compound & case & theory & remark & result \\
\hline
a free-standing (110) film of 4 cation layers cut from tetragonal (P42/nmc) HfO2 & indexed on a 3.6 × 3.6 × 5.2 Å cell, with 2 H2O taken up on each face per 26 Å² cell & PBEsol on r2SCAN+rVV10 geometries & the same calculation in r2SCAN+rVV10 missed its lab check; the bare film was held to its symmetry & reaction energy per H2O taken up by the bare film (negative if exothermic) -2.009 eV \\
a free-standing (001) film of 8 cation layers cut from polar orthorhombic (Pca21) Hf0.5Zr0.5O2 & polar axis c, Hf and Zr in alternate planes, with 2 H2O taken up on each face and 1 × (H⁺ taken off on the positive face and H⁺ added on the negative face) per 26 Å² cell & PBEsol on r2SCAN+rVV10 geometries & not checked against measurements; rough, as the bare film leaves this phase & E_ads(H2O) per cell vs. the bare slab (negative = favourable) -6.343 eV \\
free-standing ZrO2 slab (parent phase: tetragonal P42/nmc, orientation: (100), cation layers: 8) & indexed on a 3.6 × 3.6 × 5.2 Å cell, with 1 × (O added as a peroxide) on each face per 37 Å² cell & one-shot HSE06 on r2SCAN+rVV10 orbitals and geometries & not checked against measurements; it may have no barrier to the lower form; rough, as the bare film leaves this phase; only metastable & E_ads per O bound as peroxide (vs. bare film + O2, negative if favorable) 1.021 eV \\